Q: What does HSE06 ΔSCF on r2SCAN+rVV10 geometries give for a surface Zn atom (bonded to 4 S; 3.9 Å below the surface's top heavy atom; one of 3 alike) of zinc-blende ZnS(110), with one H2S for each top Zn, a third of them split into SH and H (remark: its lab check passed, but had no case like this; the surface is metastable, as it has a lower form; its calibration, in a metal, may not carry over)?
A: The binding energy E_b of the zinc 2p3/2 level with respect to the vacuum level on a scale anchored to one measured peak is 1026.55 eV.

Q: What does RPBE//rev-vdW-DF2 give for bond cleavage in TiI4* giving TiI3* + I* on Si-terminated C54-TiSi2(111) after preadsorption of 17.6 Ti atoms nm⁻² (1.36 nm² surface supercell) (remark: the clean surface's value is doubtful)?
A: The ΔE_a,app (covered − clean), with gas-phase reference states is -4.68 eV.

Task: estimate the PBE0-D3(BJ)//ωB97X-D3(BJ) result for the gas-phase dissociation GaMe2(PH3) → GaMe(PH3) + CH3 (remark: not checked against measurements).
Answer: bond dissociation energy (BDE) at 0 K 1.66 eV

Q: What does LAK on r2SCAN geometries give for a Ga atom (bonded to 4 O; 3.63 Å from the defect) at interstitial H (charge -1; as a hydroxyl; nearest metals Zn at 2.5 Å, In at 2.5 Å, In at 2.7 Å, Zn at 2.7 Å and Zn at 2.8 Å) in amorphous InGaZnO4 quenched at 270 K/ps (remark: such values missed their lab check; a learned potential made the glass; the structure isn't a minimum in HSE06; it may ionize in a larger cell; metals trap two of the electrons, and in HSE06 such forms are almost never as stable as charge +1; includes a lasting rearrangement of the glass)?
A: The NQCC C_Q for Ga-71 is 16.0 MHz.